Calculated properties

compound	symmetry	system	method	remark	result
ordered InI0.625Cl0.375	-	2D sheet	GGA-PBE	doubtful: the cell and its end members may not have kept one structure	E_mix (reference: InI and InCl sheets of the same type) 20.92 meV per atom
Sc2V	P-6m2	(11-20) surface, 9.4 Å film	GGA-PBE	-	calculated bandgap 0.00 eV
NiNbO4(001) surface	P2/c, No. 13	9.9-Å-thick slab	r²SCAN+rVV10	-	surface energy per unit area 1.42 J m-2
ScTaRu2	Fm-3m	(110) surface, 8.9 Å film	r²SCAN+SOC	doubtful: it includes the strain energy of another functional's geometry	surface energy per unit area 2.52 J m-2